First-principles data

When Li$_2$AgAsSe$_4$ (I-42m, tetragonal) is calculated with GGA-PBEsol, the elastic Debye temperature θ$_D$ is 160.4 K. When hafnium zirconium tin oxide (Hf$_2$ZrSnO$_8$) (P-42m, tetragonal) is calculated with GGA-PBEsol, the elastic Debye temperature θ$_D$ is 389.8 K. When cobalt hafnium silicide (Co$_2$Hf$_3$Si$_4$) (C2/m, monoclinic) is calculated with GGA-PBEsol, the elastic Debye temperature θ$_D$ is 436.3 K. We ran HSE06 on BeZn$_3$Se$_2$S$_2$ (Cmm2, orthorhombic) and found that its elastic Debye temperature θ$_D$ is 353.6 K. When Cs2MgBr2Cl2 (I4/mmm) is calculated with LDA, the elastic Debye temperature θ$_D$ is 160.4 K and the energy relative to the composition-weighted average of Cs$_2$MgCl$_4$ and Cs$_2$MgBr$_4$ in their I4/mmm forms is -19.92 meV per atom. When PtZn$_3$ intermetallic (Pmmn, orthorhombic) is calculated with GGA-PBEsol, the elastic Debye temperature θ$_D$ is 281.5 K. When TiV3N4 (Pm-3m) is calculated with SevenNet-l3i5 (machine-learned potential), the elastic Debye temperature θ$_D$ is 498.2 K. When K$_3$NbO$_2$S$_2$ (Fmm2, orthorhombic) is calculated with r²SCAN, the elastic Debye temperature θ$_D$ is 213.0 K. We ran PET-OMat-S (machine-learned potential) on Nb$_8$CuNi$_3$Al$_{12}$ intermetallic (R-3m, rhombohedral) and found that its elastic Debye temperature θ$_D$ is 557.6 K. When VZn$_2$CdGa$_3$ intermetallic (C2/m, monoclinic) is calculated with PET-MAD-S 1.6 (machine-learned potential), the elastic Debye temperature θ$_D$ is 332.3 K. We ran HSE06 on lanthanum platinum germanide (LaPtGe$_2$) (Cmcm, orthorhombic) and found that its elastic Debye temperature θ$_D$ is 282.6 K. We ran SevenNet-0 (machine-learned potential) on Cs$_4$IrS$_2$O$_2$ (P-1, triclinic) and found that its elastic Debye temperature θ$_D$ is 134.1 K.